Simulation summary

Formula & Space group & System & Method & Atomic volume [A^3/atom] \\
\hline
SrAg2Te2 & I4/mmm & - & DFT-PBEsol & 26.5 \\
tetragonal Li3AgCl4 & I-42m, tetragonal & - & DFT-PBEsol & 21.3 \\
trigonal Si6Ge5C & P31m, trigonal & - & mBEEF & 18.8 \\
orthorhombic VTiB2 & Amm2, orthorhombic & at p = 10 GPa & SOGGA11 & 9.9 \\
Ba2TiTaO6 & P4/mmm & - & r²SCAN+D3(BJ) & 13.2 \\
rhombohedral ordered AlP0.75Sb0.25 & R3m, rhombohedral & - & GFN1-xTB (tight binding) & 22.2 \\
W2Nb2GeSi7 & P4mm & - & r²SCAN+D3(BJ)-ATM & 14.1 \\
tetragonal TiGeO4 & I-4m2, tetragonal & - & DFT (LDA) & 10.9 \\
LaTi2Rh2 & Fmmm & - & DFT-r2SCAN & 19.9 \\
rhombohedral ordered Cd0.6Hg0.4S0.2Se0.8 & R3m, rhombohedral & - & HISS & 27.9 \\
trigonal Ti2Hf3WC3 & P3m1, trigonal & - & DFT-r2SCAN & 14.6 \\
orthorhombic Ba5SrZrO8 & Immm, orthorhombic & - & SevenNet-0 (machine-learned potential) & 20.8 \\
monoclinic Cu2GeS3 & - & - & PET-OMat-S (machine-learned potential) & 18.8 \\
orthorhombic Hf2O & Pnnm, orthorhombic & - & SCAN+rVV10 & 14.8 \\
rhombohedral ordered In0.6Ga0.4As0.2Sb0.8 & R3m, rhombohedral & -2.25% [0001] uniaxial strain & DFT-r2SCAN & 30.9 \\
L21 Co2FeAl & - & +0.75% [111] uniaxial strain & EAM (force field) & 12.2 \\
monoclinic In3AlNAs3 & Cm, monoclinic & - & DFT-PBEsol & 23.0 \\
cubic HfRuIrAl & F-43m, cubic & +2% [111] uniaxial strain & DFT-r2SCAN & 15.3 \\
tetragonal AuCuSb2Se4 & I-4, tetragonal & - & CAM-B3LYP & 29.5 \\
monoclinic ordered LaMo0.5W0.5N3 & Pm, monoclinic & - & DFT-r2SCAN & 13.2 \\
tetragonal NOClF4 & I4cm, tetragonal & at p = 3 GPa & r²SCAN+D3(BJ) & 12.6 \\
trigonal Ta3Co2Cu & P-3m1, trigonal & - & DFT-PBEsol & 14.0 \\
tetragonal BeAg2SnO4 & I-4, tetragonal & - & DFT-r2SCAN & 12.9 \\
tetragonal MgRu2Ge2 & I4/mmm, tetragonal & - & DFT-r2SCAN & 16.9 \\
trigonal ordered In0.5Al0.5N & P3m1, trigonal & +0.75% [0001] uniaxial strain & PET-OMat-S (machine-learned potential) & 13.3 \\
monoclinic Hg2Mg3ZnS4Se2 & Pm, monoclinic & - & MACE-MPA-0+D3(BJ) (machine-learned potential) & 24.1 \\
In3AlN3Sb & Pmm2 & - & DFT-HSE06 & 17.8 \\
Ge4AsP3 & I4mm & at 9 GPa & MACE-MPA-0 (machine-learned potential) & 17.6 \\
tetragonal TaFePtPd & I-4m2, tetragonal & (001) plane strained biaxially by -2% & PET-OMat-S (machine-learned potential) & 14.6 \\
monoclinic ordered Sc0.25In0.25Al0.5N & P2/m, monoclinic & at p = 6 GPa & DFT-r2SCAN & 9.9 \\
Sc2Pb & P63/mmc & - & DFT-PBEsol & 22.7 \\
orthorhombic CaCo2Ge2 & Fmmm, orthorhombic & - & DFT-HSE06 & 15.9 \\